DFT results

Q: What does DFT-LDA give for Al2Cu [I41/amd]?
A: The density of states within about 0.2 eV of the Fermi level is 0.331 states/eV per atom.

Q: What does AM05 give for strontium tin telluride (Sr2SnTe5) [Cm] (remark: doubtful: it includes the strain energy of another functional's geometry)?
A: The formation energy is -0.82 eV per atom.

Q: What does TASK give for β-MoB [Cmcm]?
A: The density of states within about 0.2 eV of the Fermi level is 0.408 states/eV per atom and the mean Fermi velocity is 6.224 10⁵ m/s.

Q: What does r2SCAN meta-GGA give for cobalt nickel silicide (CoNiSi2) [Pmn2_1]?
A: The longest distance from Co to its first shell of neighbours is 2.354 Å.

Task: estimate the TM result for calcium bismuth oxide (Ca7Bi3O2) [I4/mmm].
Answer: density of states within about 0.4 eV of the Fermi level 0.400 states/eV per atom

Task: estimate the DFT (PBEsol) result for Nb2V3Mo [R-3m] (-3% biaxial strain in the (0001) plane, other dimensions held) (remark: doubtful: the average over energy may be far from the value at the Fermi level itself, and can even change the other way).
Answer: density of states within about 0.2 eV of the Fermi level 0.744 states/eV per atom

Task: estimate the r2SCAN meta-GGA result for chromium gold arsenide (CrAu5As) [P4/mmm] (remark: not the ground state).
Answer: net magnetic moment 0.61 μB per atom

Task: estimate the DFT (PBEsol) result for PbZrP2O8 [C2/m].
Answer: mean electron effective mass 1.82 electron masses

Task: estimate the HSE06+D3 result for C2Cl4N3P [Cmcm] (-2% axial strain in the [001] direction).
Answer: calculated smallest direct gap 4.972 eV, hole mass (harmonic mean over directions) 1.920 m_e, energy relative to the unstrained cell 0.717 meV/atom and uniaxial stress, positive in tension -0.448 GPa

Q: What does DFT (PBEsol) give for gadolinium aluminum oxide (Gd3AlO) [P-4m2] (pressure: 1.5 GPa)?
A: The density of states within about 0.4 eV of the Fermi level is 0.983 states/eV per atom and the largest spin moment on one atom is 6.913 μB.

Q: What does BEEF-vdW give for CsNaInBi intermetallic [R3m]?
A: The formation energy is -0.28 eV per atom.

Q: What does DFT (PBEsol) give for MgCd5S4Te2 [P3m1]?
A: The elastic constant C44 is 12.04 GPa, the Poisson's ratio (Hill average) is 0.373, the longitudinal speed of sound in a polycrystal is 3.805 km/s, the transverse speed of sound in a polycrystal is 1.714 km/s and the elastic Debye temperature is 190.8 K.

Task: estimate the HSE06 hybrid DFT result for CsHgN3O6 [R3] (-4.5% equibiaxial strain in (0001)) (remark: doubtful).
Answer: hole mass (harmonic mean over directions) 1.203 m_e

Task: estimate the DFT (PBEsol) result for copper manganese iodide (Cu2MnI4) [Fmm2] (in the Cu2CoI4 lattice) (remark: doubtful).
Answer: hole mass (harmonic mean over directions) 0.645 m_e

Q: What does HSE12s give for TaPtNi2 intermetallic [P4/mmm]?
A: The elastic constant C13 is 220.0 GPa, the elastic constant C33 is 296.2 GPa, the elastic constant C44 is 146.6 GPa, the Poisson's ratio (Hill average) is 0.339, the longitudinal speed of sound in a polycrystal is 4.949 km/s and the transverse speed of sound in a polycrystal is 2.441 km/s.

Q: What does MACE-MPA-0 (machine-learned potential) give for Ti2Nb2WRu3 intermetallic [P4/mmm]?
A: The energy relative to the P4mm order with 17% unlike pairs is 51.84 meV/atom.

Task: estimate the r2SCAN meta-GGA result for sodium magnesium copper fluoride (Na2MgCuF6) [R3].
Answer: largest spin moment on one atom 0.825 μB

Task: estimate the r2SCAN meta-GGA result for yttrium arsenide (Y3As2) [R-3m].
Answer: volume 28.0 Å³ per atom

Task: estimate the B3LYP result for Hg4Zn2S3Te3 [P3m1].
Answer: calculated smallest direct gap 0.600 eV

Q: What does SCAN+rVV10 give for SbNi2GaO6 [R3]?
A: The volume is 10.2 Å³ per atom.

Task: estimate the B1WC result for C6FI2N3O6 [C2].
Answer: calculated smallest direct gap 3.247 eV

Task: estimate the DFT (PBEsol) result for Ir2AgCuAl6 intermetallic [P3m1].
Answer: volume 15.7 Å³ per atom

Q: What does HSE06 hybrid DFT give for BaMgAg2Al intermetallic [I-4m2]?
A: The density of states within about 0.2 eV of the Fermi level is 0.420 states/eV per atom.

Task: estimate the r²SCAN+SOC result for Gd4PtHg2Ga intermetallic [Pmmm] (-2.25% axial strain in the [010] direction).
Answer: density of states within about 0.2 eV of the Fermi level 0.705 states/eV per atom, largest spin moment on one atom 6.873 μB and largest orbital moment on one atom, in size 0.031 μB